First-principles data

r2SCAN, of the electrons alone, at long wavelengths gives the lanthanum bismuth oxide La2Bi4O9 in P21/c a refractive index of 2.218 and a birefringence of 0.084.

r2SCAN, of the electrons alone, at long wavelengths predicts that orthorhombic TiLa2O5 has a refractive index of 2.059 and a birefringence of 0.058.

r2SCAN, of the electrons alone, at long wavelengths gives the zinc gallium tin phosphide ZnGa2SnP4 in I-42m a refractive index of 3.156 and a birefringence of 0.000.